Simulation summary

Nb3S5 [#1]
functional: r²SCAN
cell volume per atom: 18.4 A^3/atom

C16H13BrO2 [Cc]
functional: r²SCAN+rVV10
cell volume per atom: 9.5 A^3/atom

NiLaCaO4 [#107]
functional: r²SCAN+U
cell volume per atom: 12.4 A^3/atom

Zn2CoSc8 [#12]
functional: r²SCAN
cell volume per atom: 20.7 A^3/atom

PtCuGa [P3m1]
functional: r²SCAN
cell volume per atom: 13.9 A^3/atom

BaMnMoO6 [P312]
functional: r²SCAN+U
cell volume per atom: 14.4 A^3/atom

Ag7ZnAl4 [C2/m]
functional: r²SCAN
cell volume per atom: 16.2 A^3/atom

BaPt2In2 [I4/mmm]
functional: r²SCAN
cell volume per atom: 25.3 A^3/atom

Rh2Mo [#63]
functional: r²SCAN
cell volume per atom: 14.2 A^3/atom

ZnIrY [#63]
functional: r²SCAN
cell volume per atom: 18.9 A^3/atom

Rb6I2Br3 [#12]
functional: r²SCAN+rVV10
cell volume per atom: 47.7 A^3/atom

ordered Hf0.5Ti0.5AgGe2 [#99]
functional: r²SCAN
cell volume per atom: 17.1 A^3/atom

Sr4NCl5 [#12]
functional: r²SCAN+rVV10
cell volume per atom: 27.7 A^3/atom

Co2CuGe [I4/mmm]
functional: r²SCAN
cell volume per atom: 11.4 A^3/atom

RbP2Po [#11]
functional: r²SCAN+rVV10
cell volume per atom: 31.1 A^3/atom

ZnWTi2 [#123]
functional: r²SCAN
cell volume per atom: 15.5 A^3/atom